Calculated properties

* CaF2(110) [Fm-3m]/Ca3AsN(100) [Pnma] interface: r2SCAN+rVV10 interfacial work of separation 1.35 J/m^2, shortest nearest-neighbour distance across the interface 2.20 Å, dipole-induced potential shift at the interface 0.114 eV
* film of Au(100) [Fm-3m] on CuGaO2(01-12) [R-3m]: r2SCAN+rVV10 with HSE06 band edges (remark: this method failed a lab check: a barrier's change between two metals on one substrate) n-SBH 1.14 eV, p-SBH 1.30 eV
* GaP(001) with a Ti5Ge3 overlayer: r2SCAN with HSE06 band edges (remark: this method failed a lab check: a barrier's change between two contacts on one III–V crystal; this method failed a lab check: a barrier's change between two nitrides or other such compounds on Si or Ge) n-SBH 1.18 eV, p-SBH 1.05 eV
* LaAlO3(10-14) [R-3c]/PbTi3O7(100) [P2_1/m] stack: r2SCAN+rVV10 with HSE06 band edges Ev(film) - Ev(substrate) -0.709 eV, Ec(film) - Ec(substrate) 1.25 eV
* WSi2(101) [I4/mmm]/ZnGeP2(110) [I-42d] interface: r2SCAN+rVV10 (remark: this method failed a lab check: work of separation) interfacial work of separation 1.87 J/m^2
* TiSi2(010) [Cmcm]/GaF3(01-12) [R-3c] interface: r2SCAN+rVV10 (remark: this method failed a lab check: work of separation) interfacial work of separation 1.28 J/m^2
* Ni(001)/ScPO4(100) (zircon structure) stack: r2SCAN+rVV10 with HSE06 band edges n-SBH 2.24 eV
* ZnP2(001) [P4_32_12]/GeAsSe(001) [Pnna] stack: r2SCAN+rVV10 with HSE06 band edges Ev(film) - Ev(substrate) 0.655 eV, Ec(film) - Ec(substrate) 0.503 eV